Cs2TeBr3Cl3 in Fmm2 / DFT (PBEsol) / hole effective mass (harmonic mean over directions) 1.540 m0 / Voigt–Reuss–Hill shear modulus 6.24 GPa / polycrystalline Young's modulus (Hill) 15.75 GPa / highest zone-center phonon frequency of the computed cell 255.5 cm⁻¹ / enthalpy of mixing ΔH_mix from the Fm-3m end members Cs2TeCl6 and Cs2TeBr6 3.692 meV atom⁻¹ / isotropic Poisson ratio (VRH) 0.261
InScO3 in C2/m, (100) surface, 11.5 Å film / DFT (PBEsol) / valence band maximum below the vacuum level 6.2 eV
MnS in I4/mmm / DFT-LDA / magnetic moment per atom 2.0 μ_B/atom
Ba3Pb7Ge2 in C2/m / DFT (r2SCAN) (remark: doubtful) / electronic DOS in a window of about ±0.4 eV centered on the Fermi energy 0.439 states/eV per atom
In6CuAg in C2/m, (110) surface plane, t_film = 11.7 Å / DFT (r2SCAN) (remark: doubtful: it includes the strain energy of another functional's geometry) / surface energy σ 0.4 J m⁻²
Zr3ScSi4 in Imm2, (100) surface plane, t_film = 3.8 Å / DFT (PBE) / electronic DOS in a window of about ±0.2 eV centered on the Fermi energy 0.993 states/eV per atom
Si2GeP3, freestanding sheet / revTPSS (remark: doubtful: the result may have an error that comes from the set-up or the analysis) / E_vac − E_CBM 4.0 eV
Ga2CuSiN4 in P-6m2 / DFT (PBE) (remark: doubtful) / electronic DOS in a window of about ±0.4 eV centered on the Fermi energy 0.186 states/eV per atom